formula; symmetry; theory; bulk modulus [GPa]
orthorhombic ordered Sn₀.₅Ge₀.₅O₂; Cmmm; DFT (PBE); 173